Simulation summary

GaAl2BAs4 (P3m1) was studied in LDA, where its lowest Γ-point phonon frequency excluding acoustic modes (imaginary reported as negative) equals 51.80 1/cm. Within PET-OMat-S+D3(BJ) (machine-learned potential), CdGaAsSe (R3m) is found to have a lowest Γ-point phonon frequency excluding acoustic modes (imaginary reported as negative) of 39.12 1/cm. ordered AlAs0.8Sb0.2 (R3m) was studied in PET-OMAD-S (machine-learned potential), where its lowest Γ-point phonon frequency excluding acoustic modes (imaginary reported as negative) equals 42.57 1/cm. Within GGA-PBEsol, O6SnV2 (C2/c) (at the lattice parameters of SnNb2O6) is found to have a lowest Γ-point phonon frequency excluding acoustic modes (imaginary reported as negative) of -108.9 1/cm. Within LDA, HfTe (I4_1md) is found to have a lowest Γ-point phonon frequency excluding acoustic modes (imaginary reported as negative) of 94.09 1/cm. alpha-O2Pb (Pbcn) (strained +1.2% in shear between [001] and [100]) was studied in PET-MAD-S 1.6 (machine-learned potential), where its lowest Γ-point phonon frequency excluding acoustic modes (imaginary reported as negative) equals 83.77 1/cm. Within r²SCAN, δ-NOTa (-1.5% (001) biaxial strain) is found to have a lowest Γ-point phonon frequency excluding acoustic modes (imaginary reported as negative) of 111.2 1/cm. Within HSE, MgGeN2 (P63/mmc) is found to have a lowest Γ-point phonon frequency excluding acoustic modes (imaginary reported as negative) of -90.54 1/cm. CuHfIr (Cmcm) was studied in PET-OMAD-S (machine-learned potential), where its lowest Γ-point phonon frequency excluding acoustic modes (imaginary reported as negative) equals 88.70 1/cm. Ni6P4Sc (P-6m2) was studied in SevenNet-l3i5 (machine-learned potential), where its lowest Γ-point phonon frequency excluding acoustic modes (imaginary reported as negative) equals 60.95 1/cm. Au7Cu (Fm-3m) was studied in EAM (force field), where its lowest Γ-point phonon frequency excluding acoustic modes (imaginary reported as negative) equals 44.47 1/cm. CN2OS2 (P212121) (at 1 GPa) was studied in r2SCAN+D3(BJ), where its lowest Γ-point phonon frequency excluding acoustic modes (imaginary reported as negative) equals 52.12 1/cm. Within HSE, Ba4MgS5 (R-3m) is found to have a lowest Γ-point phonon frequency excluding acoustic modes (imaginary reported as negative) of 43.80 1/cm. Within rev-vdW-DF2, Sb2SiTe4 (R-3m) is found to have a lowest Γ-point phonon frequency excluding acoustic modes (imaginary reported as negative) of 37.81 1/cm. TaZnNi (P63/mmc) was studied in HSE, where its lowest Γ-point phonon frequency excluding acoustic modes (imaginary reported as negative) equals 85.07 1/cm. AuMg4Sn (I422) was studied in PET-OMat-S (machine-learned potential), where its lowest Γ-point phonon frequency excluding acoustic modes (imaginary reported as negative) equals 66.00 1/cm. hexagonal MoTe2 (uniaxial [1-100] strain of -1.5%, laterally clamped) was studied in rVV10, where its lowest Γ-point phonon frequency excluding acoustic modes (imaginary reported as negative) equals 23.51 1/cm. Ga3P3S3Tl2 (Pm) (at the lattice parameters of Tl2In3P3S3) was studied in r²SCAN, where its lowest Γ-point phonon frequency excluding acoustic modes (imaginary reported as negative) equals 31.12 1/cm. ordered Hg0.8Cd0.2Se0.4Te0.6 (Imm2) was studied in r²SCAN, where its lowest Γ-point phonon frequency excluding acoustic modes (imaginary reported as negative) equals 11.46 1/cm. Within GFN1-xTB (tight binding), AsIn4NP2 (Pm) is found to have a lowest Γ-point phonon frequency excluding acoustic modes (imaginary reported as negative) of 27.97 1/cm. Within PET-OMat-S (machine-learned potential), ordered YNiGe0.5Si0.5 (P-6m2) (at the lattice parameters of La2Ni2GeSi) is found to have a lowest Γ-point phonon frequency excluding acoustic modes (imaginary reported as negative) of 65.67 1/cm. Within LDA, AlGe2Sb (I-42d) is found to have a lowest Γ-point phonon frequency excluding acoustic modes (imaginary reported as negative) of 61.15 1/cm. Ir2RhAl3 (Cmmm) (+2% biaxial strain in the (001) plane, other dimensions held) was studied in HSE, where its lowest Γ-point phonon frequency excluding acoustic modes (imaginary reported as negative) equals 106.4 1/cm. LaPdTe (P-6m2) was studied in HSE, where its lowest Γ-point phonon frequency excluding acoustic modes (imaginary reported as negative) equals 44.49 1/cm.